Simulation summary

[r2SCAN] Pt2SnGe2 [P63/mmc]: mean atomic volume = 19 Å^3/atom
[r2SCAN] Na₂Be₅O₆ [P-4m2, No. 115]: mean atomic volume = 8 Å^3/atom
[r2SCAN+rVV10] Ca₃GeSe₂S₂ [R-3m, No. 166]: mean atomic volume = 24 Å^3/atom
[r2SCAN+rVV10] SbP₃N₆ [P-43m, No. 215]: mean atomic volume = 14 Å^3/atom
[r2SCAN+rVV10] Rb₂Sr₂Ca₅ [Cmcm, No. 63]: mean atomic volume = 57 Å^3/atom
[r2SCAN] PbSnNb₂S₄ [P3m1, No. 156]: mean atomic volume = 22 Å^3/atom
[r2SCAN] Bi₈Ge₃O₁₈ [P1, No. 1]: mean atomic volume = 16 Å^3/atom
[r2SCAN] Sc₃₅GeN₃₂ [P4mm, No. 99]: mean atomic volume = 12 Å^3/atom